r2SCAN predicts that tetragonal AgCsPo (space group No. 129) (+2% biaxial strain in the (001) plane) (remark: without LO-TO splitting) has a maximum zone-center phonon frequency (no LO-TO splitting) of 81 cm-1.

PBEsol predicts that PbSn (space group R-3m) (-2% uniaxial strain along [1-100]) (remark: without LO-TO splitting) has a maximum zone-center phonon frequency (no LO-TO splitting) of 161 cm-1.

PBEsol predicts that cubic GaCuRh<sub>2</sub> (space group No. 225) (remark: without LO-TO splitting) has a maximum zone-center phonon frequency (no LO-TO splitting) of 238 cm-1.

HSE12s gives Al4NPAs2 (space group P-42m) (remark: without LO-TO splitting) a maximum zone-center phonon frequency (no LO-TO splitting) of 520 cm-1.